First-principles data

crystal & symmetry & system & measured & functional & remark & result \\
\hline
Ti2TcSi2 & P4/mbm & (201) surface & - & r²SCAN & - & workfunction 4.57 eV \\
Cd14SiTe16 & I-42m & - & - & r2SCAN+rVV10 & - & calculated energy band gap 0.93 eV \\
Hf2TiW3 & P63/mmc & (11-22) slab & - & r²SCAN & - & surface energy 2.65 J m⁻² \\
Fe2CoAs & F-43m & - & - & r²SCAN & - & largest atomic magnetic moment 2.93 Bohr magnetons; magnetic polarization J 1.51 T; absolute value of the spin polarization at E_F 58 %; energetic preference for ferromagnetism over the lowest-lying alternative ordering 150 meV per magnetic atom \\
Cu15Se8 & Pmn21 & - & - & r²SCAN & - & cell volume per atom 16.8 Å3/atom \\
BaPbSe2 & C2/c & - & - & HSEsol & - & calculated energy band gap 2.10 eV \\
ZnBeTe2 & Pmn21 & - & - & r²SCAN & - & cell volume per atom 25.6 Å3/atom \\
NiAs-type MgTe & - & - & MgTe (phase not stated): cohesive energy = 2.86 eV per atom (heats of formation); MgTe (wurtzite, P63mc): density = 3.85 g/cm³ & r2SCAN+rVV10 & - & crystallographic density D_x 4.84 g cm⁻³; E_coh per atom 3.15 eV atom⁻¹ \\
Ir6ZnGa2Al3 & Immm & (100) slab & - & r²SCAN & on (100), nearest to Al and Ir & DFT-r2SCAN reaction barrier for H2O dissociation from the adsorbed molecular precursor 0.54 eV; DFT-r2SCAN transition-state energy for bond cleavage in H2O -0.01 eV; r²SCAN co-adsorption energy of adjacent H2O fragments -1.12 eV \\
Ra4Bi3 & I-43d & - & - & r2SCAN+rVV10 & - & compression modulus 26 GPa \\
K2Zn2ZrS5 & Cmcm & - & - & r²SCAN & - & crystallographic density D_x 3.24 g cm⁻³; formation energy with respect to competing phases 12 meV atom⁻¹; E_coh per atom 3.93 eV atom⁻¹ \\
InSnF7 & P21 & - & - & r2SCAN+rVV10 & - & cell volume per atom 13.1 Å3/atom \\